Relaxed structures from a DFT study of these cases:
- C on O's site with added H near the interface of amorphous SiO2 on amorphous InGaZnO4 (model 2)
- C on O's site near the interface of amorphous SiO2 on amorphous InGaZnO4 (model 2)

They can include metastable forms and reference structures, such as a clean host or a free molecule. Learned potentials proposed many of the starting structures, and made any amorphous part.

A periodic cell (CGa20HIn20O149Si35Zn20, net moment 1 μB), relaxed in HSE06:
246
Lattice="11 0 0 0 11 0 0 0 26.7144" pbc="T T T"
O 6.94 1.399 0.133
In 8.34 5.68 0.058
In 10.99 9.034 0.078
O 3.525 9.06 0.123
Zn 9 1.138 0.209
O 7.211 3.892 0.541
Zn 10.7 3.499 0.626
O 6.722 6.864 0.74
Zn 5.868 0.09 0.935
O 6.813 9.431 0.911
O 9.741 10.546 0.985
Ga 2.538 10.529 1.105
Zn 2.681 7.573 1.23
O 9.777 7.853 1.353
O 9.486 2.385 1.749
Zn 2.325 2.575 1.742
O 3.982 6.267 1.719
O 4.225 0.018 1.799
O 1.462 9.175 1.812
O 0.97 4.073 2.036
O 9.05 5.324 2.063
O 1.627 0.857 2.156
Zn 10.723 6.532 2.335
In 8.508 9.232 2.272
Zn 10.549 0.749 2.432
In 7.899 3.425 2.601
In 5.748 6.656 2.6
O 1.505 6.834 2.943
O 3.499 3.351 2.99
In 2.867 5.277 3.211
O 6.599 2.026 3.395
O 7.473 7.642 3.458
Ga 4.556 10.271 3.481
O 8.924 10.819 3.537
Ga 1.632 8.591 3.637
O 6.764 5.075 3.654
O 3.527 8.768 3.733
In 0.089 3.628 3.849
Ga 8.502 5.983 3.81
O 6.351 10.197 3.774
Zn 4.802 2.412 4.028
O 0.153 1.649 4.229
Zn 1.906 0.824 4.26
Ga 7.355 0.671 4.425
O 9.153 4.052 4.382
O 4.453 6.274 4.428
O 10.084 6.694 4.411
O 3.854 0.633 4.505
O 0.915 10.01 4.615
Zn 10.082 0.106 5.144
O 1.548 4.662 5.094
Zn 6.883 8.686 5.121
Ga 5.745 5.156 5.34
Ga 3.714 7.73 5.46
O 1.782 7.788 5.547
O 8.617 1.341 5.648
O 4.569 3.674 5.598
O 5.028 9.02 5.976
Ga 2.775 3.638 6.14
In 0.248 6.354 6.12
O 8.315 9.56 6.105
O 6.644 6.729 6.156
O 6.163 0.969 6.25
O 2.351 1.832 6.272
In 9.014 3.242 6.395
O 7.05 4.228 6.417
In 4.307 0.076 6.518
Ga 1.095 9.492 6.462
O 10.998 10.983 6.916
O 3.946 6.7 7.037
O 9.558 5.307 7.087
Zn 7.848 0.382 7.284
Zn 6.153 2.693 7.281
Ga 7.748 5.795 7.334
O 2.695 9.898 7.264
Ga 0.887 1.501 7.399
O 10.864 3.018 7.381
Zn 5.546 7.747 7.5
O 10.878 8.341 7.46
Ga 9.054 8.84 7.582
O 2.805 4.134 7.898
O 8.037 2.271 8.13
O 1.052 6.111 8.187
Ga 2.955 5.967 8.368
O 8.257 7.384 8.358
O 4.405 0.633 8.589
Zn 10.96 4.517 8.613
O 8.362 10.117 8.781
Zn 3.318 2.528 8.884
O 5.406 3.075 9.02
O 1.641 1.462 9.08
O 7.174 5.282 9.075
O 5.42 8.758 9.056
Ga 0.655 7.831 9.243
In 3.543 9.72 9.166
O 2.564 7.763 9.555
Ga 8.575 2.695 9.81
O 4.171 5.78 9.799
Ga 8.703 6.194 9.839
Ga 5.646 4.663 9.923
Zn 9.817 10.588 10.007
O 9.467 4.383 10.103
O 0.479 9.577 10.068
O 9.94 1.517 10.178
O 10.341 7.073 10.288
In 7.014 8.973 10.312
In 5.255 1.357 10.418
Ga 0.67 2.005 10.515
O 1.023 3.808 10.83
O 3.694 2.678 10.86
O 3.481 10.603 11.04
O 7.342 2.162 11.117
Ga 3.703 7.092 11.127
O 7.883 7.161 11.192
O 6.083 10.653 11.306
O 8.703 9.768 11.508
Ga 2.701 3.925 11.674
O 5.948 4.767 11.746
In 1.566 10.175 11.741
Zn 10.522 4.65 11.858
O 5.304 7.876 11.857
O 0.911 1.143 12.102
O 3.004 5.697 12.223
In 9.682 8.028 12.225
O 2.718 8.308 12.27
In 7.624 0.421 12.436
Zn 6.872 3.385 12.709
In 4.394 9.658 12.718
In 6.698 6.427 12.781
C 10.753 6.163 13.047
Zn 1.45 7.145 13.124
O 0.285 9.192 13.271
O 2.553 3.462 13.446
O 6.199 1.795 13.519
O 10.214 3.264 13.666
O 8.002 4.663 13.681
O 8.198 7.579 13.822
O 2.419 10.563 13.795
In 0.94 2.113 13.916
O 8.863 0.523 13.962
H 10.403 6.044 14.069
O 5.531 10.447 14.19
In 3.444 5.116 14.26
O 5.27 6.247 14.399
Si 1.128 9.921 14.486
Si 9.105 3.938 14.651
Si 5.586 0.948 14.769
O 0.139 0.089 15.063
O 2.191 6.545 15.07
O 4.153 1.565 15.219
Si 9.509 10.874 15.242
Si 8.199 8.024 15.381
O 8.23 2.903 15.536
O 9.117 9.333 15.475
O 4.053 8.258 15.639
O 1.65 2.485 15.746
Si 5.315 7.248 15.706
O 1.458 8.944 15.721
O 9.861 4.826 15.819
O 6.628 8.15 15.781
Si 2.54 7.801 16.041
O 6.531 1.025 16.093
Si 3.174 2.435 16.138
O 3.884 4.008 16.15
O 8.777 7.018 16.478
O 9.115 0.652 16.592
Si 7.909 1.718 16.572
O 5.126 6.225 16.947
Si 9.4 5.688 17.116
Si 4.67 4.754 17.419
O 2.544 7.533 17.617
O 3.193 1.967 17.671
O 5.927 3.887 17.846
O 8.309 4.902 18
O 7.861 2.274 18.085
O 10.555 6.142 18.154
O 0.777 0.786 18.409
Si 7.372 3.726 18.56
O 3.661 4.849 18.647
Si 2.047 1.773 18.785
Si 2.576 7.921 19.183
O 9.9 9.775 19.249
O 1.423 3.181 19.27
O 2.99 9.456 19.44
Si 10.88 0.054 19.558
Si 10.861 6.535 19.703
O 1.133 7.519 19.757
O 2.922 1.075 19.959
O 3.65 7.054 20.001
Si 3.807 5.466 20.144
O 7.305 3.782 20.162
O 9.943 1.133 20.342
O 9.702 7.426 20.42
O 0.139 5.143 20.502
Si 2.579 10.603 20.514
Si 9.315 8.991 20.588
O 0.983 10.521 20.63
Si 1.277 3.994 20.66
O 5.261 5.262 20.738
O 7.725 9.055 20.949
O 2.666 4.751 21.023
Si 6.466 4.429 21.383
Si 9.418 0.587 21.782
O 1.01 2.878 21.797
O 9.844 9.977 21.82
O 7.8 0.534 21.896
O 3.225 10.46 21.957
O 7.356 5.441 22.235
Si 7.276 10.008 22.215
O 5.815 3.255 22.27
O 5.686 9.88 22.305
O 10.061 1.516 22.928
Si 4.425 10.591 23.003
Si 0.475 2.269 23.184
O 4.866 1.089 23.386
O 9.619 4.976 23.408
O 8.806 7.38 23.365
Si 8.255 5.857 23.506
Si 5.275 2.619 23.626
O 7.871 9.714 23.702
O 1.388 1.222 24.036
O 3.921 3.342 24.195
O 0.47 3.479 24.235
O 0.932 6 24.299
O 3.92 9.879 24.347
Si 8.878 8.635 24.384
Si 10.771 4.889 24.508
O 6.428 2.804 24.758
O 3.217 7.337 24.802
O 7.528 5.604 24.894
O 10.313 9.128 24.853
Si 2.055 6.374 25.399
Si 4.009 8.641 25.365
O 5.586 8.291 25.47
Si 1.196 1.274 25.66
Si 3.444 3.519 25.723
O 8.166 8.146 25.786
O 2.76 4.964 25.922
O 10.21 4.898 26.049
O 10.774 1.829 26.186
O 2.354 2.377 26.266
O 1.533 10.821 26.267
Si 6.334 2.862 26.377
O 1.313 7.149 26.602
Si 6.753 8.208 26.55
O 4.736 3.157 26.674

A periodic cell (CGa20HIn20O149Si35Zn20, net moment 1 μB), relaxed in HSE06:
246
Lattice="11 0 0 0 11 0 0 0 26.7144" pbc="T T T"
O 6.962 1.413 0.132
In 8.36 5.703 0.057
In 0.004 9.044 0.065
O 3.531 9.07 0.118
Zn 9.017 1.152 0.217
O 7.232 3.905 0.529
Zn 10.72 3.511 0.606
O 6.731 6.878 0.726
Zn 5.888 0.11 0.941
O 6.824 9.446 0.904
O 9.754 10.554 0.985
Ga 2.55 10.53 1.109
Zn 2.69 7.581 1.226
O 9.783 7.855 1.322
Zn 2.348 2.558 1.731
O 3.996 6.274 1.692
O 4.24 0.029 1.796
O 9.518 2.403 1.76
O 1.471 9.176 1.813
O 1.003 4.069 2.009
O 9.075 5.33 2.056
O 1.641 0.851 2.163
Zn 10.738 6.554 2.321
In 8.521 9.236 2.26
Zn 10.564 0.737 2.437
In 7.91 3.436 2.592
In 5.759 6.662 2.586
O 3.54 3.348 2.946
O 1.521 6.834 2.94
In 2.879 5.263 3.168
O 6.619 2.02 3.37
O 7.495 7.649 3.435
Ga 4.572 10.281 3.477
O 8.932 10.812 3.542
O 6.78 5.078 3.632
Ga 1.654 8.595 3.642
O 3.553 8.772 3.716
In 0.072 3.603 3.787
Ga 8.517 5.987 3.803
O 6.367 10.206 3.777
Zn 4.822 2.404 3.998
O 0.148 1.639 4.221
Zn 1.905 0.819 4.29
Ga 7.37 0.684 4.428
O 9.166 4.067 4.385
O 4.469 6.268 4.394
O 10.101 6.721 4.382
O 3.864 0.636 4.508
O 0.92 10.005 4.627
O 1.565 4.623 5.041
Zn 6.93 8.7 5.107
Zn 10.08 0.099 5.153
Ga 5.757 5.158 5.322
Ga 3.75 7.725 5.438
O 1.82 7.797 5.531
O 8.632 1.367 5.647
O 4.585 3.661 5.56
In 0.319 6.3 6.018
O 5.052 9.021 5.965
Ga 2.789 3.594 6.091
O 6.698 6.756 6.082
O 8.34 9.582 6.136
O 6.175 0.97 6.239
O 2.295 1.817 6.251
In 9.034 3.255 6.427
O 7.06 4.243 6.408
In 4.336 0.054 6.51
Ga 1.1 9.496 6.479
O 10.994 10.997 6.919
O 9.576 5.325 7.039
O 4.059 6.659 6.988
Zn 7.858 0.374 7.289
Zn 6.163 2.704 7.268
Ga 7.78 5.839 7.283
O 2.71 9.896 7.257
Ga 0.846 1.533 7.42
O 10.847 3.068 7.509
Zn 5.616 7.756 7.473
O 10.905 8.393 7.544
Ga 9.066 8.852 7.626
O 2.888 4.049 7.856
O 1.224 6.119 7.951
O 8.017 2.23 8.138
Ga 3.044 5.872 8.257
O 8.256 7.393 8.359
O 4.407 0.638 8.586
Zn 10.929 4.696 8.652
O 8.316 10.095 8.831
Zn 3.289 2.449 8.875
O 5.428 3.079 9.016
O 7.102 5.345 8.998
O 5.403 8.75 9.032
O 1.614 1.369 9.093
Ga 0.635 7.663 9.208
In 3.547 9.718 9.157
O 2.499 7.826 9.609
O 4.136 5.787 9.773
Ga 8.65 6.071 9.827
O 10.5 6.362 9.85
Ga 8.526 2.565 9.851
Ga 5.628 4.68 9.89
O 9.924 1.41 10.164
Zn 9.68 10.52 10.156
O 9.203 4.228 10.3
In 5.28 1.397 10.395
In 6.943 8.933 10.351
Ga 0.634 1.953 10.513
O 0.062 9.116 10.498
O 3.672 2.673 10.838
O 0.976 3.752 10.825
O 3.328 10.562 11.018
Ga 3.659 7.096 11.11
O 7.276 2.041 11.152
O 8.009 7.16 11.177
O 5.932 10.632 11.317
Ga 2.659 3.911 11.649
O 8.522 9.766 11.632
O 5.98 4.786 11.7
Zn 10.455 4.654 11.791
O 5.321 7.868 11.806
In 1.483 10.08 11.776
O 0.859 1.075 12.106
O 2.959 5.69 12.195
In 9.684 8.122 12.281
O 2.743 8.29 12.331
In 7.419 0.344 12.592
Zn 6.916 3.393 12.649
In 4.356 9.692 12.692
In 6.732 6.426 12.758
C 10.674 6.216 12.922
Zn 1.41 7.207 13.191
O 2.54 3.463 13.432
O 0.332 9.142 13.423
O 6.153 1.902 13.581
O 10.206 3.286 13.675
O 7.992 4.678 13.675
O 8.174 7.59 13.84
O 2.439 10.577 13.823
In 0.914 2.12 13.889
O 8.855 0.543 13.953
H 10.468 6.047 13.982
O 5.588 10.524 14.122
In 3.419 5.139 14.229
O 5.254 6.265 14.367
Si 1.17 9.965 14.574
Si 9.096 3.958 14.65
Si 5.56 1.007 14.796
O 0.134 0.123 15.081
O 2.158 6.595 15.055
O 4.106 1.544 15.249
Si 9.499 10.901 15.24
Si 8.184 8.046 15.394
O 8.227 2.928 15.549
O 9.098 9.36 15.467
O 4.056 8.263 15.639
O 1.616 2.509 15.727
Si 5.313 7.247 15.688
O 9.845 4.875 15.801
O 6.612 8.165 15.789
O 1.508 9.021 15.833
O 6.512 1.055 16.113
Si 3.133 2.458 16.135
O 3.859 4.022 16.135
Si 2.548 7.821 16.066
O 8.776 7.063 16.503
O 9.098 0.667 16.595
Si 7.901 1.742 16.58
O 5.13 6.216 16.923
Si 9.385 5.713 17.113
Si 4.657 4.755 17.408
O 2.573 7.493 17.629
O 3.158 2 17.67
O 5.908 3.88 17.842
O 8.279 4.926 17.977
O 7.862 2.293 18.094
O 10.543 6.135 18.16
O 0.757 0.795 18.404
Si 7.358 3.745 18.554
O 3.658 4.865 18.644
Si 2.022 1.785 18.786
Si 2.575 7.917 19.188
O 9.885 9.781 19.245
O 1.397 3.19 19.273
O 2.988 9.455 19.427
Si 10.868 0.057 19.555
Si 10.854 6.541 19.704
O 1.121 7.531 19.743
O 2.907 1.079 19.947
O 3.636 7.056 20.029
Si 3.803 5.467 20.149
O 7.306 3.809 20.155
O 9.94 1.138 20.345
O 9.694 7.432 20.419
O 0.138 5.157 20.514
Si 2.573 10.604 20.501
Si 9.305 8.996 20.586
O 0.978 10.514 20.616
Si 1.267 3.999 20.666
O 5.257 5.268 20.743
O 7.717 9.061 20.947
O 2.666 4.741 21.023
Si 6.469 4.442 21.384
Si 9.413 0.591 21.784
O 1.001 2.879 21.797
O 9.839 9.981 21.817
O 7.795 0.541 21.892
O 3.223 10.465 21.942
O 7.358 5.454 22.235
Si 7.27 10.015 22.212
O 5.827 3.26 22.265
O 5.681 9.884 22.303
O 10.056 1.516 22.933
Si 4.418 10.598 22.994
Si 0.471 2.27 23.186
O 4.862 1.097 23.373
O 9.631 4.993 23.397
O 8.812 7.395 23.356
Si 8.265 5.87 23.502
Si 5.284 2.622 23.619
O 7.871 9.726 23.698
O 1.389 1.224 24.032
O 3.934 3.352 24.189
O 0.47 3.483 24.233
O 0.95 6.003 24.289
O 3.91 9.888 24.338
Si 8.884 8.651 24.376
Si 10.781 4.9 24.499
O 6.441 2.802 24.75
O 3.233 7.341 24.799
O 10.319 9.146 24.843
O 7.545 5.616 24.892
Si 2.068 6.378 25.394
Si 4.015 8.653 25.359
O 5.595 8.315 25.46
Si 1.208 1.276 25.657
Si 3.458 3.524 25.718
O 8.173 8.162 25.777
O 2.768 4.966 25.917
O 10.223 4.913 26.039
O 10.787 1.834 26.185
O 2.372 2.375 26.256
O 1.54 10.823 26.269
Si 6.352 2.873 26.369
Si 6.76 8.225 26.541
O 1.324 7.157 26.593
O 4.753 3.164 26.665

A periodic cell (CGa20HIn20O149Si35Zn20, charge -1), relaxed in HSE06:
246
Lattice="11 0 0 0 11 0 0 0 26.7144" pbc="T T T"
O 6.949 1.427 0.126
In 8.356 5.718 0.068
O 3.523 9.076 0.123
In 10.995 9.054 0.066
Zn 9.006 1.157 0.21
O 7.217 3.923 0.535
Zn 10.702 3.519 0.619
O 6.726 6.897 0.726
O 6.819 9.466 0.9
Zn 5.889 0.134 0.974
O 9.746 10.561 0.975
Ga 2.54 10.544 1.109
Zn 2.682 7.586 1.231
O 9.77 7.859 1.313
O 9.49 2.401 1.739
Zn 2.328 2.572 1.743
O 3.992 6.276 1.683
O 4.228 0.045 1.797
O 1.456 9.191 1.805
O 0.982 4.074 2.017
O 9.07 5.336 2.05
O 1.628 0.864 2.156
Zn 10.732 6.565 2.323
In 8.514 9.245 2.262
Zn 10.552 0.756 2.438
In 7.903 3.439 2.599
In 5.75 6.671 2.585
O 3.551 3.367 2.916
O 1.524 6.848 2.916
In 2.882 5.276 3.182
O 6.605 2.021 3.362
O 7.492 7.656 3.428
Ga 4.565 10.293 3.48
O 8.931 10.828 3.529
O 6.774 5.086 3.624
Ga 1.655 8.608 3.636
O 3.555 8.779 3.69
In 0.086 3.636 3.827
Ga 8.51 5.991 3.8
O 6.365 10.216 3.752
Zn 4.807 2.417 4
O 0.141 1.66 4.207
Zn 1.9 0.845 4.308
Ga 7.355 0.691 4.434
O 9.157 4.075 4.37
O 4.47 6.287 4.384
O 10.103 6.723 4.359
O 3.86 0.645 4.514
O 0.92 10.027 4.611
O 1.58 4.655 5.032
Zn 6.919 8.705 5.1
Zn 10.074 0.113 5.15
Ga 5.748 5.168 5.322
Ga 3.749 7.738 5.436
O 4.568 3.684 5.538
O 1.828 7.815 5.499
O 8.628 1.379 5.633
O 5.053 9.035 5.945
In 0.291 6.364 6.039
Ga 2.785 3.634 6.119
O 6.69 6.756 6.072
O 8.338 9.593 6.097
O 6.18 0.975 6.228
O 2.295 1.848 6.237
In 9.03 3.266 6.418
O 7.05 4.241 6.395
In 4.337 0.063 6.525
Ga 1.095 9.519 6.463
O 0.004 0.019 6.908
O 9.559 5.345 7.005
O 4.053 6.675 6.977
Zn 7.871 0.389 7.292
Zn 6.181 2.703 7.278
Ga 7.768 5.837 7.282
O 2.708 9.892 7.251
Ga 0.854 1.557 7.42
O 10.863 3.096 7.44
O 10.881 8.357 7.425
Zn 5.613 7.763 7.474
Ga 9.053 8.855 7.592
O 2.919 4.096 7.871
O 1.205 6.119 7.938
O 8.039 2.242 8.129
Ga 3.038 5.941 8.293
O 8.224 7.41 8.334
O 4.407 0.633 8.586
Zn 10.881 4.715 8.632
O 8.336 10.111 8.793
Zn 3.309 2.492 8.896
O 5.443 3.066 9.017
O 7.131 5.318 8.992
O 5.412 8.78 9.014
O 1.631 1.432 9.082
Ga 0.654 7.719 9.169
In 3.535 9.71 9.166
O 2.552 7.744 9.536
Ga 8.574 2.589 9.841
O 4.202 5.8 9.759
Ga 8.644 6.121 9.827
O 10.484 6.461 9.825
Ga 5.657 4.667 9.897
Zn 9.735 10.509 10.1
O 9.957 1.421 10.155
O 9.323 4.26 10.157
O 0.279 9.315 10.187
In 5.306 1.379 10.399
In 6.938 8.928 10.363
Ga 0.655 1.992 10.525
O 1.047 3.79 10.804
O 3.717 2.653 10.854
O 3.356 10.541 11.03
O 7.327 2.06 11.142
Ga 3.701 7.082 11.11
O 7.894 7.147 11.157
O 5.975 10.634 11.318
O 8.588 9.736 11.587
Ga 2.708 3.884 11.68
O 6.012 4.754 11.704
Zn 10.586 4.88 11.654
In 1.471 10.09 11.747
O 5.306 7.888 11.823
O 0.92 1.123 12.11
O 3.111 5.641 12.204
O 2.714 8.25 12.298
In 9.573 8.056 12.441
In 7.489 0.332 12.555
Zn 6.953 3.377 12.674
In 4.32 9.667 12.732
In 6.691 6.412 12.782
C 10.685 6.325 12.902
Zn 1.45 7.021 13.06
O 0.236 9.319 13.312
O 2.561 3.446 13.457
O 6.191 1.859 13.567
O 7.967 4.688 13.717
O 10.176 3.248 13.753
O 2.454 10.528 13.834
In 0.898 2.148 13.91
H 10.372 6.097 13.92
O 7.971 7.688 13.91
O 8.851 0.517 13.984
O 5.586 10.488 14.131
In 3.447 5.118 14.26
O 5.26 6.299 14.42
Si 1.13 9.945 14.519
Si 9.085 3.974 14.68
Si 5.586 0.973 14.785
O 0.147 0.111 15.134
O 2.202 6.488 15.144
O 4.138 1.527 15.246
Si 9.512 10.895 15.273
Si 8.086 8.091 15.469
O 9.066 9.364 15.537
O 8.192 2.969 15.603
O 3.999 8.292 15.644
O 1.643 2.485 15.748
Si 5.265 7.29 15.735
O 1.406 8.917 15.73
O 9.838 4.897 15.826
O 6.54 8.229 15.95
O 6.528 1.03 16.113
Si 3.163 2.43 16.136
Si 2.5 7.788 16.051
O 3.895 3.989 16.153
O 8.687 7.051 16.526
O 9.115 0.697 16.614
Si 7.897 1.748 16.593
O 5.056 6.245 16.959
Si 9.374 5.737 17.124
Si 4.651 4.761 17.418
O 2.516 7.561 17.64
O 3.183 1.974 17.678
O 5.931 3.936 17.859
O 8.336 4.912 18.042
O 7.828 2.28 18.12
O 10.539 6.211 18.15
O 0.764 0.798 18.412
Si 7.371 3.748 18.572
O 3.648 4.836 18.659
Si 2.032 1.79 18.781
Si 2.561 7.94 19.198
O 1.4 3.197 19.262
O 9.885 9.793 19.253
O 2.985 9.471 19.471
Si 10.866 0.073 19.558
Si 10.846 6.567 19.703
O 1.121 7.546 19.793
O 2.899 1.1 19.968
O 3.636 7.061 20.005
Si 3.789 5.473 20.145
O 7.297 3.81 20.177
O 9.928 1.152 20.34
O 9.685 7.448 20.433
O 0.117 5.162 20.487
Si 2.561 10.628 20.525
Si 1.253 4.012 20.649
Si 9.297 9.012 20.59
O 0.965 10.541 20.637
O 5.237 5.276 20.761
O 7.706 9.08 20.946
O 2.641 4.765 21.024
Si 6.454 4.451 21.391
Si 9.401 0.61 21.78
O 0.982 2.895 21.785
O 9.823 10 21.823
O 7.782 0.561 21.89
O 3.206 10.503 21.971
O 7.337 5.465 22.25
Si 7.259 10.034 22.21
O 5.814 3.265 22.27
O 5.669 9.905 22.301
O 10.043 1.535 22.929
Si 4.413 10.616 23.01
Si 0.461 2.287 23.177
O 4.869 1.106 23.405
O 9.62 5.012 23.398
O 8.795 7.413 23.354
Si 8.253 5.887 23.508
Si 5.279 2.638 23.631
O 7.859 9.745 23.696
O 1.378 1.24 24.024
O 3.925 3.367 24.19
O 0.462 3.5 24.223
O 0.94 6.018 24.286
O 3.907 9.897 24.348
Si 8.873 8.669 24.374
Si 10.772 4.914 24.499
O 6.437 2.833 24.754
O 3.226 7.352 24.796
O 10.311 9.157 24.837
O 7.542 5.636 24.903
Si 2.059 6.392 25.392
Si 4.008 8.66 25.367
O 5.587 8.321 25.461
Si 1.198 1.29 25.651
Si 3.446 3.537 25.72
O 8.164 8.185 25.774
O 2.757 4.98 25.913
O 10.216 4.92 26.038
O 10.777 1.847 26.174
O 2.359 2.39 26.248
O 1.539 10.838 26.259
Si 6.343 2.89 26.375
Si 6.754 8.243 26.543
O 1.316 7.173 26.587
O 4.742 3.177 26.663

A periodic cell (CGa20HIn20O149Si35Zn20, charge +6, net moment 1 μB), relaxed in HSE06:
246
Lattice="11 0 0 0 11 0 0 0 26.7144" pbc="T T T"
Zn 8.693 1.39 0.059
O 4.49 3.203 0.078
O 1.235 6.988 0.146
O 6.697 1.501 0.325
In 10.628 9.222 0.253
Zn 10.724 3.442 0.533
O 6.999 4 0.69
O 6.53 6.926 0.696
O 6.423 9.517 0.672
Ga 2.484 10.393 0.751
O 9.274 10.727 0.901
Zn 5.528 0.178 1.047
Zn 2.869 7.683 1.114
O 3.705 0.482 1.492
Zn 0.084 6.077 1.51
Zn 2.725 2.192 1.589
O 1.251 9.309 1.647
O 9.374 2.542 1.679
O 3.848 6.196 1.698
O 0.957 4.316 1.92
O 9.101 5.625 1.885
O 9.606 8.283 2.001
In 7.949 9.644 2.157
Zn 10.173 0.809 2.265
O 1.024 1.388 2.446
In 5.632 6.65 2.559
In 8.037 3.741 2.741
O 3.333 3.214 3.1
In 2.755 5.205 3.09
Ga 8.811 7.004 3.102
O 3.372 8.746 3.059
O 6.179 10.634 3.145
O 1.072 6.786 3.239
O 7.184 7.974 3.35
Ga 1.505 8.615 3.388
O 6.739 5.2 3.542
O 8.851 0.026 3.633
O 6.687 2.359 3.64
In 0.39 3.168 3.564
Ga 4.531 9.998 3.719
Zn 4.832 2.425 3.857
Zn 1.79 0.59 4.069
O 9.587 3.828 4.259
O 3.737 0.556 4.394
Ga 7.219 0.788 4.377
O 4.376 6.188 4.471
O 0.853 9.859 4.587
O 9.428 6.87 4.846
O 1.807 4.564 4.995
O 0.506 1.756 5.064
Ga 5.96 5.22 5.222
In 0.418 6.215 5.25
Zn 9.992 10.655 5.216
Zn 6.909 8.598 5.264
O 4.91 9.041 5.329
Ga 3.755 7.567 5.594
O 8.707 1.265 5.678
O 1.867 7.736 5.67
O 4.931 3.706 5.856
O 6.267 0.558 6.018
Ga 3.068 3.743 6.127
O 6.695 6.803 6.068
O 8.476 9.473 6.149
In 9.323 3.216 6.247
O 7.54 4.442 6.29
Ga 8.5 6.1 6.336
In 4.264 0.299 6.438
O 2.758 1.935 6.649
Ga 1.218 9.341 6.583
O 10.219 5.201 6.685
Ga 0.944 1.454 6.835
O 0.102 10.849 6.891
O 2.868 9.925 7.201
Zn 7.745 0.225 7.296
Zn 6.359 3.186 7.318
O 4.043 6.813 7.25
O 10.965 2.824 7.701
Ga 9.233 8.785 7.687
Zn 5.845 7.189 7.846
O 8.016 2.149 7.886
O 2.796 4.207 7.9
O 0.041 8.516 7.89
O 8.574 7.057 8.004
Zn 0.461 4.745 8.142
Ga 3.028 5.977 8.486
O 4.494 0.809 8.551
O 1.281 6.356 8.603
Zn 3.114 2.344 8.702
O 5.655 8.901 8.722
O 8.375 10.003 8.823
O 6.3 5.768 9.096
In 3.819 9.774 9.056
O 1.547 1.246 9.259
O 6.116 3.137 9.297
Ga 0.146 2.383 9.546
Ga 8.044 6.048 9.49
Ga 0.776 7.911 9.562
Ga 8.1 2.73 9.722
O 8.913 4.458 9.8
O 2.644 8.237 9.869
Zn 9.609 10.744 10.141
O 9.643 1.664 10.194
O 0.798 3.98 10.246
Ga 5.318 4.598 10.217
O 3.837 5.778 10.161
In 6.949 9.093 10.294
In 5.263 1.45 10.407
O 3.855 3.078 10.592
O 0.177 9.671 10.604
O 10.854 6.973 10.898
O 7.976 7.271 10.906
O 3.556 10.719 10.986
In 1.578 0.104 11.092
Zn 10.339 5.061 11.096
Ga 3.617 7.29 11.178
O 5.994 10.718 11.248
O 7.286 2.106 11.359
Ga 2.256 3.631 11.43
O 5.352 8.056 11.655
O 8.524 9.887 11.664
O 6.136 4.825 11.907
O 1.456 2.016 12.017
In 9.753 8.26 12.066
In 7.368 0.362 12.637
O 2.522 5.068 12.555
In 6.668 6.701 12.591
O 2.983 7.944 12.749
In 4.26 9.688 12.707
Zn 6.969 3.389 12.825
C 9.975 4.983 13.08
Zn 1.433 6.771 13.378
O 2.063 10.64 13.378
O 0.305 8.486 13.496
O 8.406 7.365 13.62
O 9.005 4.311 13.776
O 10.838 5.507 13.779
O 6.29 1.916 13.855
In 1.294 1.615 14.012
O 5.655 10.502 14.04
O 8.961 0.446 14.054
H 9.466 1.323 14.07
In 3.589 5.014 14.304
O 5.421 6.139 14.317
Si 1.158 9.596 14.287
O 10.523 2.408 14.527
O 2.72 2.997 14.562
Si 5.721 0.858 14.969
O 0.201 10.759 14.988
Si 9.609 3.53 15.208
O 2.355 6.402 15.217
Si 8.411 7.721 15.233
O 9.19 9.123 15.388
Si 9.617 10.641 15.375
O 1.952 8.981 15.51
O 4.276 1.222 15.586
O 6.864 7.969 15.589
Si 5.559 7.064 15.695
O 8.277 2.807 15.75
O 4.323 8.074 15.754
Si 3.431 2.531 15.954
Si 2.774 7.724 16.092
O 6.719 0.778 16.232
O 4.335 3.898 16.155
O 8.979 6.599 16.204
O 10.284 4.431 16.342
O 9.243 0.482 16.661
Si 8.028 1.554 16.782
O 5.572 6.044 16.932
O 2.306 2.218 17.013
Si 9.568 5.554 17.31
Si 4.981 4.663 17.501
O 2.578 7.608 17.656
O 6.094 3.69 18.053
O 8.432 4.794 18.155
O 0.462 0.878 18.292
O 8.044 2.121 18.269
O 10.544 6.33 18.3
Si 1.736 1.872 18.505
O 3.77 4.852 18.508
Si 7.55 3.585 18.767
O 1.278 3.248 19.192
Si 2.666 7.957 19.244
O 2.911 1.118 19.322
O 9.882 9.794 19.337
O 3.1 9.482 19.488
Si 10.792 0.129 19.581
Si 10.931 6.643 19.86
O 1.233 7.582 19.857
Si 3.868 5.42 20.049
O 3.754 7.015 19.957
Si 2.654 10.818 20.282
O 9.862 1.195 20.377
O 7.456 3.643 20.356
O 1.064 10.745 20.515
Si 1.272 4.02 20.62
O 5.317 5.082 20.583
O 0.172 5.209 20.583
O 9.805 7.506 20.63
Si 9.35 9.052 20.721
O 2.711 4.702 20.89
O 7.761 9.075 21.059
Si 6.479 4.381 21.425
O 3.376 0.017 21.694
Si 9.363 0.672 21.832
O 1.03 2.899 21.756
O 9.892 10.093 21.9
O 7.755 0.566 21.977
O 7.264 5.553 22.172
O 5.647 9.913 22.296
Si 7.239 10.039 22.273
O 5.815 3.289 22.403
O 9.978 1.671 22.934
Si 4.394 10.715 22.892
Si 0.425 2.358 23.133
O 8.786 7.388 23.439
O 9.428 4.926 23.457
Si 8.127 5.904 23.471
O 4.927 1.071 23.589
Si 5.24 2.64 23.735
O 7.818 9.73 23.776
O 1.287 1.271 24
O 3.688 9.802 24.044
O 3.822 3.31 24.231
O 0.448 3.576 24.2
O 0.673 6.124 24.415
Si 10.614 4.906 24.511
Si 8.797 8.636 24.452
O 7.287 5.681 24.809
O 2.967 7.334 24.836
O 6.303 2.921 24.941
O 10.227 9.087 25.011
Si 3.894 8.625 25.102
O 5.45 8.206 25.238
Si 1.86 6.349 25.466
Si 0.988 1.326 25.586
Si 3.267 3.511 25.714
O 2.57 4.941 25.9
O 8.06 8.148 25.868
O 10.545 1.869 26.076
O 10.065 4.897 26.078
O 2.162 2.37 26.268
O 1.218 10.887 26.276
Si 6.535 8.221 26.417
Si 6.116 2.95 26.543
In 8.081 5.622 26.639
O 3.507 9.098 26.632
